Within B3LYP-D4/C-PCM with 12 explicit outer waters, [Pd(SO4)(OH)(H2O)2]⁻(aq) (square planar, singlet, ligand bound by 1 sulfuryl O; ligand, in any protonation state: sulfate) is found to have a mean Pd–O distance to the ligand's sulphuryl O of 2.038 Å, an average Pd–O(hydroxide) bond length of 1.987 Å, a mean palladium–oxygen distance for inner-sphere water ligands of 2.075 Å, a count of donated hydrogen bonds to outer-sphere water of 4 and a number of H-bonds accepted from outer-shell waters of 9.